DFT results

* CsCl-type VRu, spin-paired calculation: r²SCAN formation energy -0.28 eV atom⁻¹
* CsSb4O6Cl [P6/mmm]: r²SCAN formation energy -1.49 eV atom⁻¹
* TlCu6Cd6Al5S18 [Cm]: r2SCANh formation energy -0.86 eV atom⁻¹
* MgW2CN2 [P63/mmc]: r²SCAN formation energy -0.78 eV atom⁻¹
* VFe₃B₄ [No. 11]: r²SCAN formation energy -0.40 eV atom⁻¹
* NiIr₄Ga₃ [No. 139]: r²SCAN formation energy -0.34 eV atom⁻¹
* Li₂Co₁₂Ni₇ [No. 164]: r²SCAN formation energy 0.01 eV atom⁻¹
* Zr₃Al₂C₂ [No. 166]: r²SCAN formation energy -0.64 eV atom⁻¹
* PtTi₂O₆ [No. 62]: r2SCAN+U formation energy -2.35 eV atom⁻¹
* Zr₂Sn [No. 62], spin-paired calculation: r²SCAN formation energy -0.53 eV atom⁻¹
* CrZr₁₅O₆N₁₈ [No. 146], spin-paired calculation: r²SCAN formation energy -2.09 eV atom⁻¹
* LiZn₂InTe₄ [No. 121]: r2SCAN+rVV10 formation energy -0.63 eV atom⁻¹